Calculated properties

Substitutional carbon on the oxygen site (4-fold site) in Ca5Ir3O12 (space group P-62m) (substitution level 1/24) was studied in DFT (LDA), where its electronic density of states near the Fermi level (within about 0.4 eV) equals 0.473 states/eV per atom.
Within HISS, Pb substituting for In in Sc3Pd2In3 (space group P-62m) (1 in 9) is found to have an electronic density of states near the Fermi level (within about 0.4 eV) of 0.434 states/eV per atom.